According to DFT-PBEsol, a Si-on-C substitution (site 2 of 2) in Hf$_5$Ga$_2$C$_3$ (hafnium gallium carbide) (C2/m, monoclinic) (1 in 9) has an average DOS within approximately ±0.4 eV of the Fermi level of 0.305 states/eV per atom.
At the r²SCAN+D3(BJ)-ATM level, HfZrCu6 (R-3) (remark: doubtful: it includes the strain energy of another functional's geometry) shows a ΔH$_f$ of -0.10 eV/atom.
At the r²SCAN+rVV10+SOC level, a neutral Sc antisite on the Zn site (site 1 of 3) in intermetallic Sc$_4$IrZn$_3$ (P4/mmm, tetragonal) (32-atom cell, from the pure elements) shows an energy of formation of 1.98 eV.
According to DFT-r2SCAN, a C-on-S substitution (6-fold site) in Nb$_3$S$_4$ (niobium sulfide) (P6$_3$/m, hexagonal) (1 in 16) has a cell length a of 9.555 Å, a unit-cell parameter c of 3.377 Å, a ⟨d⟩ from the doped site to its 6 NNs of 2.353 Å and a lattice volume change on a per-atom basis of -2.104 %.
At the DFT-HSE06 level, a (110)-oriented surface of Fe$_5$Al$_4$Si (iron aluminum silicide) (P4/mmm, tetragonal) (4.0 Å film) shows a calculated band gap E$_g$ of 0.00 eV.
At the DFT-PBEsol level, intermetallic Rh$_7$Pd (Fm-3m, cubic) shows an average DOS within approximately ±0.4 eV of the Fermi level of 1.511 states/eV per atom.
According to DFT-r2SCAN, K$_2$InGaS$_4$ (potassium indium gallium sulfide) (Pc, monoclinic) has a cell volume per atom of 27.2 Å3/atom.
At the DFT-PBEsol level, a Hf-on-Ir substitution in intermetallic NbIr$_3$ (Pm-3m, cubic) (1 in 24) shows an average DOS within approximately ±0.4 eV of the Fermi level of 0.469 states/eV per atom.
According to DFT-PBEsol, a (10-11)-oriented intermetallic Ta$_7$Ni$_6$ surface (R-3m, rhombohedral) (12.5 Å film) has an electron work function of 4.38 eV.
According to DFT-PBEsol, a Ge-on-Ga substitution in GaAl$_4$As$_2$Sb$_3$ (I-4m2, tetragonal) (1 in 5) has a substitutional energy of 1.22 eV.
According to r²SCAN+SOC, a (11-20)-oriented RbAlSbH surface (R3m, rhombohedral) (4.4 Å film) has a calculated smallest valence-to-conduction band gap at the same k-point of 1.891 eV.
According to PET-OMat-S (machine-learned potential), intermetallic Au$_7$Ag$_6$ (R-3m, rhombohedral) has a lowest zone-center optical phonon frequency (negative if imaginary) of 10.02 cm-1.
According to N12, a (100)-oriented surface of LuAlSi (lutetium aluminum silicide) (Cmcm, orthorhombic) (7.9 Å film) (remark: doubtful) has an average DOS within approximately ±0.2 eV of the Fermi level of 0.467 states/eV per atom.
At the DFT-r2SCAN level, intermetallic Ta$_2$Ru (I4/mmm, tetragonal) shows a ΔH$_f$ of -0.33 eV/atom.
According to r²SCAN+rVV10, a neutral W monovacancy (site 2 of 2) in Mn$_3$WO$_6$ (manganese tungsten oxide) (R-3, rhombohedral) (40-atom cell, from the pure elements) (remark: not the ground state) has an energy of formation of 4.88 eV.
At the DFT-PBEsol level, a (110)-oriented intermetallic Mn$_5$Fe$_2$Ni$_3$ surface (P4/mmm, tetragonal) (4.0 Å film) shows an electron work function of 4.26 eV.
According to DFT (LDA), a (100)-oriented surface of CaTl$_2$Br$_4$ (calcium thallium bromide) (C2/m, monoclinic) (6.1 Å film) (remark: doubtful: it includes the strain energy of another functional's geometry) has a surface energy σ of 0.13 J m-2.
According to BEEF-vdW, intermetallic HfZr$_5$Al$_6$ (Imm2, orthorhombic) (close pair) has an average DOS within approximately ±0.4 eV of the Fermi level of 0.786 states/eV per atom.
At the r²SCAN+D3(BJ)-ATM level, a neutral Hg antisite on the S site (next to 2 Hg and 4 Mg) in Mg$_3$HgS$_4$ (magnesium mercury sulfide) (Cmmm, orthorhombic) (32-atom cell, from the pure elements) shows an energy of formation of 3.60 eV.
According to DFT-PBEsol, the (010) surface of Mg2TaN3 (C2/m) (13.9 Å film) has a valence band maximum below the vacuum level of 4.60 eV.
At the MS-B86bl level, a (110)-oriented intermetallic IrCo$_2$Ni$_2$Al$_5$ surface (P4mm, tetragonal) (8.2 Å film) shows a magnetization M of 0.12 μB per atom.
At the SOGGA11 level, a neutral Sn monovacancy (site 2 of 2) in Ca$_9$Sn$_3$O$_2$ (calcium tin oxide) (P-3m1, trigonal) (28-atom cell, from the pure elements) (remark: doubtful: it includes the strain energy of another functional's geometry) shows an energy of formation of 4.26 eV.
According to HISS, a (100)-oriented surface of NaMg$_2$AlS$_4$ (sodium magnesium aluminum sulfide) (I-42m, tetragonal) (15.0 Å film) has a calculated smallest valence-to-conduction band gap at the same k-point of 3.615 eV.
According to vdW-DF-cx, a thin film exposing the (100) face of intermetallic TiPt$_5$ (about 10 Å thick, with Co for the outermost Pt) (remark: doubtful) has a magnetization M of 0.51 μB per atom.